lanthanum tritelluride (Cmcm) / GGA-PBEsol / electrical resistivity due to phonon scattering at 300 K along the least resistive direction 20.74 micro-ohm cm / resistivity anisotropy ρ_max/ρ_min 63.83 / phonon contribution to the electrical resistivity at 77 K (Ziman formula) 6.94 micro-ohm cm / phonon-limited temperature coefficient of resistivity α (300 K) 0.341 % per K / electron mean free time in the Drude model at 300 K 4.8 fs / plasma frequency (PBEsol) 5.63 eV
Sc10O6Se9 (C2/m), (11-1) surface / r2SCAN+rVV10 / IP 5.43 eV